Computed values

formula	system	theory	relative energy of S = 1, referenced to S = 0 [kJ mol⁻¹]
gaseous W(C9H14Si)2 (C9H14Si has SMILES C[Si](C)(C)c1ccccc1)	from the crystal with space group P212121, 4 formula units per primitive cell, hypothetical packing copied from the Cr analogue	r2SCAN on geometries relaxed in each spin	111